At the r2SCAN+rVV10 level, P-3m1 Nd2O2Se(01-11) on Pmn21 Cu2CdSiS4(010) shows an interface separation energy of 0.49 J/m2, a shortest nearest-neighbor distance across the interface of 2.44 Å and an interfacial dipole energy of -0.31 eV.
According to r2SCAN+rVV10 with HSE06 band edges, TiN(001) deposited on La-ended La$_2$SiO$_5$(010) (X1 oxyorthosilicate type) has an electron barrier height of 1.61 eV.
At the r2SCAN+rVV10 level, hexagonal AuSn(0001) on a cubic BeS(110) substrate shows a shortest nearest-neighbor distance across the interface of 2.35 Å and an interfacial dipole energy of -0.71 eV.
According to r²SCAN, Cl as an interstitial at the interface of Ge on Si0.25Ge0.75(001) (1.59×10¹⁴ per cm²) (remark: another sort of site lies lower; the alloy is an ordered stand-in) has an interstitial energy in the Si$_{0.25}$Ge$_{0.75}$ interior with respect to the main interface site of 0.01 eV, a ΔE (main interface site → interfacial interstitial site) of 0.00 eV, an energy difference ΔE for Ge-site substitution in bulk-like Ge, measured from the main interface site of -0.18 eV and a ΔE (main interface site → interstitial site in Ge interior) of 0.16 eV.